DFT results

BaIrO3 [C2/c, No. 15], La incorporated on the Ba sublattice (10-fold site), 1 in 6 by r2SCAN (remark: doubtful) → substitution energy -1.8 eV
Mg3La4Ge [P4/mmm, No. 123], Cd incorporated on the Mg sublattice (14-fold site), 1 in 12 by HSE06 → density of states within about 0.4 eV of the Fermi level 0.747 states/eV per atom
GdScGe [I4/mmm, No. 139] by PBEsol → formation energy -0.8 eV per atom
In5As2Sb3 [Cm, No. 8], (010) face, 9.0 Å film by HSE12 → ionization energy 5.2 eV